TiP₂S₆ (space group R3) | r2SCAN meta-GGA | magnetic moment per atom: 0.00 μB/atom
GdMgTl (space group P-62m) | r2SCAN meta-GGA | magnetic moment per atom: 0.78 μB/atom
GdCo₂B₂ (space group I4/mmm) | DFT (PBE) | magnetic moment per atom: 0.00 μB/atom [experimental value: saturation moment per atom = 1.28 μB]
FrFeF₃ (space group C2/c) | r2SCAN+U (remark: the magnetic order is undecided) | magnetic moment per atom: 0.80 μB/atom
CuSnF3 (space group R3m) | rev-vdW-DF2 | magnetic moment per atom: 0.00 μB/atom
Ba₂HfTiSe₆ (space group P3m1) | HSEsol | magnetic moment per atom: 0.00 μB/atom
Cs₂Rb₅In₂Br₉ (space group Amm2) | r2SCAN+rVV10 | magnetic moment per atom: 0.00 μB/atom
Cr4O5(OH)3 (space group Cm) | r2SCAN+U | magnetic moment per atom: 0.73 μB/atom
Ru₈B₇P (space group Amm2) | r2SCAN meta-GGA | magnetic moment per atom: 0.00 μB/atom
Ca₃PtSi₅ (space group P-62m) | r2SCAN meta-GGA | magnetic moment per atom: 0.00 μB/atom
La3Sn2Si (space group Cmcm) | r2SCAN meta-GGA | magnetic moment per atom: 0.00 μB/atom
Na3Fe(CO3)(PO4) (space group P21/m) | r2SCAN+U | magnetic moment per atom: 0.00 μB/atom
Li₂BeOF₂ (space group R3m) | PBE0 | magnetic moment per atom: 0.00 μB/atom
CsLiGa₂Br₆ (space group R3) | r2SCAN+rVV10 | magnetic moment per atom: 0.00 μB/atom
Ac₂MgSiO₆ (space group P6₃mc) | r2SCAN meta-GGA | magnetic moment per atom: 0.00 μB/atom
Ta3Co2Si3 (space group Cmcm) | r2SCAN meta-GGA | magnetic moment per atom: 0.00 μB/atom